r2SCAN predicts that a neutral C-site vacancy (next to 6 Ta) in Ta2NbC3 (P-3m1, No. 164) (24-atom supercell, referenced to the pure elements) has an energy of formation of 0.9 eV.

MACE-MPA-0+D3(BJ) (machine-learned potential) predicts that a neutral Sn-site vacancy in CdSnO3 (R32, No. 155) (30-atom supercell, referenced to the pure elements) has an energy of formation of 10.0 eV.

PET-OMat-S (machine-learned potential) gives a neutral S-site vacancy (next to 2 Mg and 2 Zn) in MgCdZn2S4 (Amm2, No. 38) (32-atom supercell, referenced to the pure elements) an energy of formation of 4.0 eV.

MACE-MPA-0 (machine-learned potential) predicts that a neutral Si-site vacancy (next to 2 Ge, 3 Si and 5 W) in W3Ge2Si4 (Fmm2, No. 42) (27-atom supercell, referenced to the pure elements) has an energy of formation of 1.6 eV.

PET-OMat-S (machine-learned potential) gives a neutral Cd-site vacancy (next to 4 S) in Cd4S3Se (Pmm2, No. 25) (32-atom supercell, referenced to the pure elements) an energy of formation of 3.9 eV.

r2SCAN predicts that a neutral N-site vacancy (site 3 of 4) in Ti3Nb2CN4 (Cm, No. 8) (30-atom supercell, referenced to the pure elements) has an energy of formation of 2.7 eV.

PET-OMat-S (machine-learned potential) predicts that a neutral Te-site vacancy (site 2 of 8) in Sb6SeTe8 (P1, No. 1) (30-atom supercell, referenced to the pure elements) has an energy of formation of 1.6 eV.

RPBE gives a neutral Al-on-In antisite defect in InGaAl2O6 (R3, No. 146) (40-atom supercell, referenced to the pure elements) (remark: doubtful: it includes the strain energy of another functional's geometry) an energy of formation of -3.8 eV.

SCAN gives a neutral N-site vacancy (next to 4 Hf and 2 Ti) in TiHfCN (I-4m2, No. 119) (32-atom supercell, referenced to the pure elements) (remark: doubtful: it includes the strain energy of another functional's geometry) an energy of formation of 3.9 eV.

PBE+D3 predicts that neutral Li at an interstitial site in MgCu2GeTe4 (I-4, No. 82) (32-atom supercell, referenced to the pure elements) (remark: doubtful: it includes the strain energy of another functional's geometry) has an energy of formation of -0.6 eV.

PBEsol gives a neutral Li-on-Zr antisite defect in Li2ZrRh4Bi (R-3m, No. 166) (32-atom supercell, referenced to the pure elements) (remark: doubtful: it includes the strain energy of another functional's geometry) an energy of formation of 3.1 eV.

PBEsol predicts that a neutral Sn self-interstitial in ZrTiSn2S8 (C2/m, No. 12) (24-atom supercell, referenced to the pure elements) has an energy of formation of -0.8 eV.

optB88-vdW predicts that a neutral Se vacancy (6-fold site) in laitakarite (Bi4Se3) (R-3m) (under +0.8% of biaxial strain in the (0001) plane, 28-atom cell, Bi-rich) (remark: doubtful: it includes the strain energy of another functional's geometry) has an energy of formation of 1.3 eV.

SevenNet-0 (machine-learned potential) gives a neutral O-site vacancy (next to 1 Mg, 1 Si and 2 Zn) in MgZnSiO4 (Imma, No. 74) (28-atom supercell, referenced to the pure elements) an energy of formation of 5.5 eV.

LDA gives a neutral Ta self-interstitial in Ta3NbN4O4 (Cm, No. 8) (36-atom supercell, referenced to the pure elements) (remark: doubtful: it includes the strain energy of another functional's geometry) an energy of formation of 0.3 eV.

PBE predicts that a neutral N-site vacancy in HfZrCN (R3m, No. 160) (28-atom supercell, referenced to the pure elements) has an energy of formation of 2.9 eV.